{"compound": "AlN(0001) with 3/4 ML of F (1 ML = one per top-layer Al atom)", "system": "surface Al atom (bonded to 3 N, and to S of the adsorbate; 1.8 Å below the adsorbate-free surface's top heavy atom) beside intact adsorbed EtSH, adsorbate coverage of 1.00 per nm²", "method": "r2SCAN ΔSCF on r2SCAN+rVV10 geometries", "remark": "its lab check passed, but had no case like this; the slab has an unscreened polarization field; the slab's own field lowers the top's lines by roughly 0.55 eV against the substrate's; its calibration, in a metal, may not carry over; a bond of the surface opens", "BE(Al 2p3/2) relative to E_vac of the surface prior to adsorption (single-line experimental calibration) [eV]": 80.07}
{"compound": "bare amorphous Al2O3", "system": "surface Al atom (bonded to 3 O, and to Cl of the adsorbate; 0.1 Å below the adsorbate-free surface's top heavy atom) beside reacted BCl3 (split into BCl2 (on Al and O) and Cl (on Al)), coverage 0.90 per nm²", "method": "PBEsol ΔSCF on r2SCAN+rVV10 geometries", "remark": "its lab check passed, but had no case like this; one small patch, and a learned potential made the glass; its calibration, in a metal, may not carry over; other products may be lower", "BE(Al 2p3/2) relative to E_vac of the surface prior to adsorption (single-line experimental calibration) [eV]": 80.44}